the second intermediate in the aqueous cleavage of the Si-O bond of Si(OH)F2-OSiH3 (a cluster model of SiO2) by HO2⁻ (keeping its O-O bond) (3 further explicit waters, etchant at 1 mol/L, associative path; at this point: adduct) was studied in ωB97M-V/SMD//B3LYP-D4, where its Wiberg bond index of the Si–O bond to the leaving group equals 0.59, its IAO partial charge of the central Si equals 1.89 e and its IAO partial charge of the leaving oxygen atom equals -1.04 e.
Within ωB97M-V/SMD//B3LYP-D4, the first transition state in the aqueous cleavage of the Si-O bond of Si(CH3)(OH)2-OSiH3 (a cluster model of a low-k organosilicate) by water (helped by H2PO4⁻) (3 further explicit waters, etchant at 1 mol/L, associative path; at this point: Si-O forms and H transfer) is found to have a Wiberg bond index of the Si–O bond to the leaving group of 0.51, an IAO partial charge of the central Si of 1.76 e, an IAO partial charge of the leaving oxygen atom of -1.01 e and a Wiberg bond index of the forming Si–O bond of 0.47.
Within ωB97M-V/SMD//B3LYP-D4, the third intermediate in the aqueous cleavage of the Si-O bond of Si(OH)2F-OSiH3 (a cluster model of SiO2) by water (helped by H3PO4) (3 further explicit waters, etchant at 1 mol/L, associative path; at this point: adduct) (remark: a structure keeps a stray imaginary mode) is found to have a Wiberg bond index of the Si–O bond to the leaving group of 0.36, an IAO partial charge of the central Si of 1.93 e and an IAO partial charge of the leaving oxygen atom of -0.84 e.
Within ωB97M-V/SMD//B3LYP-D4, the first intermediate in the aqueous cleavage of the Si-O bond of SiH(OSiH3)2-OSiH3 (a cluster model of hydrogen silsesquioxane) by HF with H3O⁺ (3 further explicit waters, etchant at 1 mol/L, its parts already together, associative path; at this point: adduct) is found to have a Wiberg bond index of the Si–O bond to the leaving group of 0.67, an IAO partial charge of the central Si of 1.67 e, an IAO partial charge of the leaving oxygen atom of -0.99 e and a Wiberg bond order of the new Si–F bond of 0.51.
Within ωB97M-V/SMD//B3LYP-D4, the first transition state in the aqueous cleavage of the Si-O bond of Si(OH)2F-OSi(OH)3 (a cluster model of SiO2) by OH⁻ (3 further explicit waters, etchant at 1 mol/L, associative path; at this point: Si-O forms and H transfer) is found to have a Wiberg bond index of the Si–O bond to the leaving group of 0.68, an IAO partial charge of the central Si of 1.92 e, an IAO partial charge of the leaving oxygen atom of -1.04 e and a Wiberg bond index of the forming Si–O bond of 0.39.
the first transition state in the aqueous cleavage of the Si-O bond of Si(OH)2(O⁻)-OSiH3 (a cluster model of SiO2 in an alkali) by F⁻ (3 further explicit waters, etchant at 1 mol/L, associative path; at this point: Si-F forms) was studied in ωB97M-V/SMD//B3LYP-D4 (remark: continuum solvation is poor at so high a charge), where its Wiberg bond index of the Si–O bond to the leaving group equals 0.56, its IAO partial charge of the central Si equals 1.84 e, its IAO partial charge of the leaving oxygen atom equals -1.04 e and its Wiberg bond index of the forming Si–F bond equals 0.28.
the first transition state in the aqueous cleavage of the Si-O bond of Si(OSiH3)3-OH (a cluster model of SiO2) by HF with HCl (3 further explicit waters, etchant at 1 mol/L, its parts already together, associative path; at this point: Si-F forms and H transfer) was studied in ωB97M-V/SMD//B3LYP-D4, where its Wiberg bond index of the Si–O bond to the leaving group equals 0.69, its IAO partial charge of the central Si equals 1.90 e, its IAO partial charge of the leaving oxygen atom equals -0.85 e and its Wiberg bond index of the forming Si–F bond equals 0.25.
the fourth transition state in the aqueous cleavage of the Si-O bond of SiF3-OSi(NH2)3 (a cluster model of silicon oxynitride) by HF2⁻ (3 further explicit waters, etchant at 1 mol/L, associative path; at this point: Si-O breaks) was studied in ωB97M-V/SMD//B3LYP-D4, where its Wiberg bond index of the Si–O bond to the leaving group equals 0.65, its IAO partial charge of the central Si equals 2.03 e and its IAO partial charge of the leaving oxygen atom equals -1.02 e.
intermediate 2 of the aqueous SiF₃-OSi(OH)₃ + HCl reaction (Si-O bond breaking, cluster model of SiO₂) (3 further explicit waters, etchant at 1 mol/L, its parts already together, associative path; at this point: adduct) was studied in ωB97M-V/SMD//B3LYP-D4, where its Wiberg bond index of the Si–O bond to the leaving group equals 0.39, its IAO partial charge of the central Si equals 1.86 e, its IAO partial charge of the leaving oxygen atom equals -0.85 e and its Wiberg bond order of the new Si–Cl bond equals 0.62.
Within ωB97M-V/SMD//B3LYP-D4, the second transition state in the aqueous cleavage of the Si-O bond of Si(OSiH3)(OH)2-OSiH3 (a cluster model of SiO2) by HF2⁻ (3 further explicit waters, etchant at 1 mol/L, associative path; at this point: H transfer) (remark: the vibrations don't confirm a saddle) is found to have a Wiberg bond index of the Si–O bond to the leaving group of 0.43, an IAO partial charge of the central Si of 1.91 e and an IAO partial charge of the leaving oxygen atom of -0.91 e.
the first transition state in the aqueous cleavage of the Si-O bond of Si(CH3)(OH)2-OSi(OH)3 (a cluster model of a low-k organosilicate) by HF2⁻ (3 further explicit waters, etchant at 1 mol/L, associative path; at this point: Si-F forms and H transfer) was studied in ωB97M-V/SMD//B3LYP-D4, where its Wiberg bond index of the Si–O bond to the leaving group equals 0.70, its IAO partial charge of the central Si equals 1.81 e, its IAO partial charge of the leaving oxygen atom equals -1.02 e and its Wiberg bond index of the forming Si–F bond equals 0.24.
Within ωB97M-V/SMD//B3LYP-D4, the third transition state in the aqueous cleavage of the Si-O bond of Si(OSiH3)F2-OSiH3 (a cluster model of SiO2) by water (helped by H3PO4) (3 further explicit waters, etchant at 1 mol/L, associative path; at this point: H transfer) is found to have a Wiberg bond index of the Si–O bond to the leaving group of 0.45, an IAO partial charge of the central Si of 1.96 e and an IAO partial charge of the leaving oxygen atom of -0.92 e.
the intermediate in the aqueous cleavage of the Si-O bond of Si(OH)2-O in the ring Si(OH)2O(SiH2O) (a cluster model of strained SiO2) by HF2⁻ (3 further explicit waters, etchant at 1 mol/L, associative path; at this point: adduct) was studied in ωB97M-V/SMD//B3LYP-D4, where its Wiberg bond index of the Si–O bond to the leaving group equals 0.35, its IAO partial charge of the central Si equals 1.92 e, its IAO partial charge of the leaving oxygen atom equals -0.99 e and its Wiberg bond order of the new Si–F bond equals 0.55.
the intermediate formed during F⁻-induced Si–O scission of the SiO₂ model cluster Si(OH)₃-OSiH₃ in water (4 further explicit waters, etchant at 1 mol/L, associative path; at this point: adduct) was studied in ωB97M-V/SMD//B3LYP-D4, where its Wiberg bond index of the Si–O bond to the leaving group equals 0.53, its IAO partial charge of the central Si equals 1.90 e, its IAO partial charge of the leaving oxygen atom equals -1.03 e and its Wiberg bond order of the new Si–F bond equals 0.47.
Within ωB97M-V/SMD//B3LYP-D4, the first transition state in the aqueous cleavage of the Si-O bond of Si(OH)-O at a bridgehead of the cage Si(OSiH2O)3SiH (a cluster model of SiO2) by acid hydrolysis with H3O⁺ (3 further explicit waters, etchant at 1 mol/L, associative path; at this point: Si-O forms and H transfer) is found to have a Wiberg bond index of the Si–O bond to the leaving group of 0.58, an IAO partial charge of the central Si of 1.89 e, an IAO partial charge of the leaving oxygen atom of -0.99 e and a Wiberg bond index of the forming Si–O bond of 0.27.
the first intermediate in the aqueous cleavage of the Si-O bond of Si(OH)3-OH by HF2⁻ (3 further explicit waters, etchant at 1 mol/L, associative path; at this point: adduct) was studied in ωB97M-V/SMD//B3LYP-D4, where its Wiberg bond index of the Si–O bond to the leaving group equals 0.54, its IAO partial charge of the central Si equals 1.91 e, its IAO partial charge of the leaving oxygen atom equals -0.85 e and its Wiberg bond order of the new Si–F bond equals 0.47.
the first transition state in the aqueous cleavage of the Si-O bond of Si(OH)2F-OSiH3 (a cluster model of SiO2) by HF with HCl (3 further explicit waters, etchant at 1 mol/L, its parts already together, associative path; at this point: Si-F forms and H transfer) was studied in ωB97M-V/SMD//B3LYP-D4, where its Wiberg bond index of the Si–O bond to the leaving group equals 0.75, its IAO partial charge of the central Si equals 1.97 e, its IAO partial charge of the leaving oxygen atom equals -1.01 e and its Wiberg bond index of the forming Si–F bond equals 0.19.
the fourth transition state in the aqueous cleavage of the Si-O bond of SiF2-O in the ring SiF2O(SiH2O)4 (a cluster model of SiO2) by water (3 further explicit waters, in pure water, associative path; at this point: Si-O breaks) was studied in ωB97M-V/SMD//B3LYP-D4, where its Wiberg bond index of the Si–O bond to the leaving group equals 0.24, its IAO partial charge of the central Si equals 1.99 e and its IAO partial charge of the leaving oxygen atom equals -0.86 e.
Within ωB97M-V/SMD//B3LYP-D4, the first intermediate in the aqueous cleavage of the Si-O bond of Si(OH)F2-OSiH3 (a cluster model of SiO2) by HF (3 further explicit waters, etchant at 1 mol/L, associative path; at this point: adduct) is found to have a Wiberg bond index of the Si–O bond to the leaving group of 0.65, an IAO partial charge of the central Si of 2.00 e and an IAO partial charge of the leaving oxygen atom of -1.01 e.
the second intermediate in the aqueous cleavage of the Si-O bond of SiH3-OSiH3 (a cluster model of hydrogen silsesquioxane) by HF (3 further explicit waters, etchant at 1 mol/L, associative path; at this point: adduct) was studied in ωB97M-V/SMD//B3LYP-D4, where its Wiberg bond index of the Si–O bond to the leaving group equals 0.23, its IAO partial charge of the central Si equals 1.04 e, its IAO partial charge of the leaving oxygen atom equals -0.88 e and its Wiberg bond order of the new Si–F bond equals 0.50.
Within ωB97M-V/SMD//B3LYP-D4, Si(CH₃)₃-OSi(OH)₃ (solvent: water) (before any attack on the bond shown by the dash) is found to have a Wiberg bond index of the Si–O bond to the leaving group of 0.69, an IAO partial charge of the central Si of 1.60 e, an IAO partial charge of the leaving oxygen atom of -1.01 e, an orbital energy of the HOMO of -10.325 eV and an energy of the lowest unoccupied molecular orbital (which may be diffuse) of 0.655 eV.
the intermediate in the aqueous cleavage of the Si-O bond of Si(CH3)3-OSiH3 (a cluster model of a low-k organosilicate) by H2O2 (keeping its O-O bond) (3 further explicit waters, etchant at 1 mol/L, associative path; at this point: adduct) was studied in ωB97M-V/SMD//B3LYP-D4, where its Wiberg bond index of the Si–O bond to the leaving group equals 0.44, its IAO partial charge of the central Si equals 1.49 e and its IAO partial charge of the leaving oxygen atom equals -1.01 e.
the third transition state in the aqueous cleavage of the Si-O bond of Si(OH)F2-OSi(OH)3 (a cluster model of SiO2) by HF2⁻ (3 further explicit waters, etchant at 1 mol/L, associative path; at this point: H transfer) was studied in ωB97M-V/SMD//B3LYP-D4, where its Wiberg bond index of the Si–O bond to the leaving group equals 0.41, its IAO partial charge of the central Si equals 1.96 e and its IAO partial charge of the leaving oxygen atom equals -0.92 e.
the third intermediate in the aqueous cleavage of the Si-O bond of SiF2-O in the ring SiF2O(SiH2O)4 (a cluster model of SiO2) by water (3 further explicit waters, in pure water, associative path; at this point: adduct) was studied in ωB97M-V/SMD//B3LYP-D4, where its Wiberg bond index of the Si–O bond to the leaving group equals 0.40, its IAO partial charge of the central Si equals 1.98 e and its IAO partial charge of the leaving oxygen atom equals -0.86 e.